Simulation summary

With MACE-MPA-0 (machine-learned potential), we obtain for tetragonal WPtAu in I4mm, No. 107 (remark: without LO-TO splitting) a highest phonon wavenumber at q = 0 (without LO–TO splitting) of 140 cm-1.
With r²SCAN, we obtain for Cd3In2GaP3Se3 in Cm (remark: without LO-TO splitting) a highest phonon wavenumber at q = 0 (without LO–TO splitting) of 345 cm-1.
With vdW-DF2, we obtain for trigonal NaK2I3 in P-3m1, No. 164 (remark: without LO-TO splitting) a highest phonon wavenumber at q = 0 (without LO–TO splitting) of 138 cm-1.
With PBEsol, we obtain for monoclinic RbK3Zn2As2H2 in Pm, No. 6 (-3.6% uniaxial strain along [001], other dimensions held) (remark: without LO-TO splitting) a highest phonon wavenumber at q = 0 (without LO–TO splitting) of 1315 cm-1.